First-principles data

According to PBE+D3(BJ), t-selenium ((10-10) biaxial strain, ε∥ = -3.6%, ε⊥ = 0) (remark: doubtful) has a static dielectric constant of 34.4. In experiments on unstrained Se (hexagonal, P3121), the static permittivity is 8.5 (300 K).

According to PBE+D3(BJ), Cd7 S8 Zn1 (No. 156) has a computed smallest direct gap of 1.231 eV.